DFT results

## RhLi2O2F in #164
SOGGA11 results
remark: doubtful
hole effective mass (harmonic mean over directions): 5.528 m₀

## CdMg2S2Se in #36
r2SCAN results
static dielectric constant κ: 7.4

## SnSi7 in #156, +3.6% biaxial strain in the (0001) plane
PBEsol results
cell volume per atom: 22.9 Å³ per atom

## Zr3Ca2O8 in #12
r2SCAN+D3(BJ)-ATM results
average ε_∞: 3.727
mean long-wavelength refractive index: 1.931

## IrNbTaHf in #216
PBEsol results
E_f: -0.44 eV/atom

## Pt2TiS2Se4 in #156, -1.5% biaxial strain in the (0001) plane
GFN1-xTB (tight binding) results
remark: doubtful: it relaxed to a cell whose proportions differ from the given one's by over 8%
cell volume per atom: 17.7 Å³ per atom

## AgCuGeS2Te in #8, +1.5% biaxial strain in the (010) plane
r2SCANh results
calculated band-gap energy: 1.11 eV

## NbTiSr2O6 in #87, +3% uniaxial strain along [110]
BLYP results
near-Fermi-level density of states (DOS, window half-width ≈ 0.2 eV): 0.227 states/eV per atom

## BaSr4 in R-3m
r2SCAN+SOC results
E_f: 0.01 eV/atom

## Al4Rh2Ru in #65
PET-OMat-S (machine-learned potential) results
remark: without LO-TO splitting
highest phonon wavenumber at q = 0 (without LO–TO splitting): 363 cm⁻¹

## Al3Cu2 in #164
HSE06 results
E_f: -0.17 eV/atom

## W2VCN2 in #5, at 10 GPa
r2SCAN results
minimum optical phonon frequency ω_min at the Γ point (imaginary modes negative): 228.5 cm⁻¹